Calculated properties

r2SCAN+rVV10 gives a wurtzite-phase Al0.67Sc0.33N(0001) capacitor with NbO2-terminated SrNbO3(001) top and bottom electrodes shorted together (8 cation planes thick, ordered alloy with zigzag chains of the rarer cation, cubic perovskite SrNbO3 strained to fit the film, abrupt single-domain model, polarity named as it started, planes counted from the interface that the polarization points away from) (remark: not checked against measurements; the film didn't stay uniform, so its phase and any polarization are only the starting ones) an out-of-plane polar off-centering of cations relative to anions in cation plane 7 of 0.42 Å and an out-of-plane polar off-centering of cations relative to anions in cation plane 8 of 0.40 Å.
r2SCAN+rVV10 predicts that a hexagonal wurtzite Al0.67Sc0.33N(0001) slab between the Ti-terminated (111) surfaces of two TiN electrodes shorted together (8 cation planes thick, ordered alloy with zigzag chains of the rarer cation, at -2% biaxial strain, rock-salt TiN strained to fit the film, abrupt single-domain model, planes counted from the interface that the polarization points away from) (remark: not checked against measurements; the electrode is strained by up to 7.5%) has an out-of-plane polar off-centering of cations relative to anions in cation plane 7 of 0.59 Å and an out-of-plane polar off-centering of cations relative to anions in cation plane 8 of 0.63 Å.
r2SCAN+rVV10 predicts that the VN(001)/wz-AlN(0001)/VN(001) stack in short circuit (8-cation-layer film, NaCl-type VN coherently strained to it, single domain, atomically abrupt interfaces, polarization pointing from layer 1 to the last layer) (remark: not checked against measurements; the electrode is strained by up to 7.3%; an electrode reconstructed) has an out-of-plane polar off-centering of cations relative to anions in cation plane 7 of 0.59 Å and an out-of-plane polar off-centering of cations relative to anions in cation plane 8 of 0.59 Å.
r2SCAN+rVV10 gives the Hf(0001)/w-GaN(0001)/Hf(0001) junction in short circuit (8 cation planes thick, hcp Hf strained to fit the film, single domain, planes counted from the interface that the polarization points away from) (remark: not checked against measurements; an interface reacted) an out-of-plane polar off-centering of cations relative to anions in cation plane 7 of 0.68 Å and an out-of-plane polar off-centering of cations relative to anions in cation plane 8 of -3.48 Å.
r2SCAN+rVV10 predicts that a shorted LaNiO3(001)/BaTiO3(001)/LaNiO3(001) MFM stack (tetragonal P4mm ferroelectric, NiO2 electrode termination) (17 cation planes thick, ending in BaO, cubic perovskite LaNiO3 strained to fit the film, abrupt single-domain model, planes counted from the interface that the polarization points away from) (remark: not checked against measurements) has an out-of-plane polar off-centering of cations relative to anions in cation plane 7 of 0.07 Å, an out-of-plane polar off-centering of cations relative to anions in cation plane 8 of 0.09 Å, an out-of-plane polar off-centering of cations relative to anions in cation plane 9 of 0.07 Å, an out-of-plane polar off-centering of cations relative to anions in cation plane 10 of 0.09 Å, an out-of-plane polar off-centering of cations relative to anions in cation plane 11 of 0.07 Å and an out-of-plane polar off-centering of cations relative to anions in cation plane 12 of 0.09 Å.
r2SCAN+rVV10 gives a w-Zn0.67Mg0.33O(0001) capacitor (Pt(111) electrodes, shorted, V = 0) (8-cation-plane alloy film, zigzag-chain minority-cation order, Pt (fcc) strained to match, abrupt contacts, single-domain state, planes indexed from the contact P points away from) (remark: not checked against measurements) an out-of-plane polar off-centering of cations relative to anions in cation plane 7 of 0.62 Å and an out-of-plane polar off-centering of cations relative to anions in cation plane 8 of 0.68 Å.
r2SCAN+rVV10 predicts that a w-Al0.67Sc0.33N(0001) capacitor (Pt(111) electrodes, shorted, V = 0) (8 cation planes thick, ordered alloy with zigzag chains of the rarer cation, fcc Pt strained to fit the film, abrupt single-domain model, with Si in place of all the outermost cations at its top interface, polarized toward the top interface, planes counted from the interface that the polarization points away from) (remark: not checked against measurements; an electrode reconstructed) has an out-of-plane polar off-centering of cations relative to anions in cation plane 7 of 0.55 Å and an out-of-plane polar off-centering of cations relative to anions in cation plane 8 of 0.82 Å.
r2SCAN+rVV10 gives a shorted capacitor of tetragonal (P4mm) PbTiO3 (001) between Rh-ended RhAl(001) electrodes (16 cation planes thick, ending in TiO2 below and PbO above, CsCl-type RhAl strained to fit the film, abrupt single-domain model, polarized toward the top interface, planes counted from the interface that the polarization points away from) (remark: not checked against measurements; the electrode is strained by up to 7.8%) an out-of-plane polar off-centering of cations relative to anions in cation plane 7 of 0.33 Å, an out-of-plane polar off-centering of cations relative to anions in cation plane 8 of 0.44 Å, an out-of-plane polar off-centering of cations relative to anions in cation plane 9 of 0.33 Å, an out-of-plane polar off-centering of cations relative to anions in cation plane 10 of 0.44 Å, an out-of-plane polar off-centering of cations relative to anions in cation plane 11 of 0.32 Å and an out-of-plane polar off-centering of cations relative to anions in cation plane 12 of 0.44 Å.